| compound | space group | case | functional | result |
|---|---|---|---|---|
| (230)-oriented orthorhombic AlMg₂AgS₄ surface | Pmn2₁, #31 | - | r²SCAN | surface energy 0.55 J/m² |
| Sr23LuZr4O32 | Cmmm | - | r²SCAN | energy of formation -3.15 eV per atom |
| triclinic OsHg₇Tl₁₆Te₁₆ | P1, #1 | - | r2SCAN+rVV10 | largest atomic moment 1.04 μB; magnetisation 0.00 T; lead of parallel spins over the best other order -9 meV per magnetic atom |
| (101)-oriented tetragonal Al₅Co₂Ta surface | I4/mmm, #139 | treated as non-magnetic | r²SCAN | surface energy 2.33 J/m² |
| monoclinic Ca₃NCl₃ | P2₁/m, #11 | - | r²SCAN | density 2.55 g/cm³; energy above competing phases 20 meV/atom; cohesive energy 4.33 eV/atom |
| orthorhombic K₂HoWO₈P | Ibca, #73 | - | r²SCAN | density 4.76 g/cm³; energy above competing phases -17 meV/atom |
| (131)-oriented orthorhombic CoFe₂ surface | Cmcm, #63 | - | r²SCAN | surface energy 2.67 J/m² |
| Ca3Ir2Ge2 | Pbcm | - | r²SCAN | density 7.16 g/cm³; energy above competing phases -40 meV/atom; cohesive energy 4.80 eV/atom; states at Fermi level 0.32 per eV per atom |